A (100) slab of tetragonal AlIn₂PSb₂ (I4̄m2) (thickness t = 8.8 Å) was studied in DFT (PBEsol), where its ionization potential equals 4.72 eV. Within HSE06 hybrid DFT, a (010) slab of orthorhombic ordered AlP₀.₅Sb₀.₅ (Pmc2₁) (thickness t = 14.2 Å) is found to have a mean distance to the nearest neighbour of 2.451 Å, a distance between the film's outermost nuclei of 12.38 Å and a shortest distance between two atoms of 2.393 Å. Within r2SCAN meta-GGA, Sc3Rh2In3 (P-62m) is found to have a lattice constant a of 7.451 Å and a lattice constant c of 3.277 Å. Within BEEF-vdW, tetragonal ordered NbW₀.₅Mo₀.₅ (P4/mmm) is found to have a density of states within about 0.2 eV of the Fermi level of 0.603 states/eV per atom and a mean Fermi velocity of 7.284 10⁵ m/s. A neutral Zr-on-Pd antisite defect in cubic PdPtZr₆ (Pm3̄) (32-atom cell, μi = μi(pure element)) was studied in r2SCAN meta-GGA, where its formation energy equals 2.03 eV. Within r2SCAN meta-GGA, a neutral Ca-on-Sb antisite defect (3-fold site) in monoclinic CaSb₃ (C2/m) (32-atom host supercell) is found to have a mean outward shift of the defect site's first shell of neighbours of -0.022 Å and a largest shift of a host atom of 0.774 Å. Within MGGAC, a two-dimensional structure of calcium hydride iodide is found to have an ionization potential of 7.23 eV. Within OFR2, rhombohedral F₆NiRh (R3̄) is found to have a largest spin moment on one atom of 1.732 μB. Within r2SCAN+SOC, a (010) slab of orthorhombic AuS₂ScSeSn (Cmcm) (thickness t = 21.0 Å) is found to have a calculated smallest direct gap of 1.426 eV. triclinic Pd₈PtTe₆ (P1) (dopants on mutually distant sites) was studied in HISS, where its density of states within about 0.4 eV of the Fermi level equals 0.411 states/eV per atom. Within HSE06 hybrid DFT, a (110) slab of tetragonal Hf₂N₅NbZr₂ (I4mm) (thickness t = 9.0 Å) is found to have a density of states within about 0.2 eV of the Fermi level of 0.189 states/eV per atom. Within HSE06 hybrid DFT, a neutral Se-site vacancy in orthorhombic S₃Se₂TeZn₆ (C222) (24-atom cell, μi = μi(pure element)) is found to have a formation energy of 3.77 eV.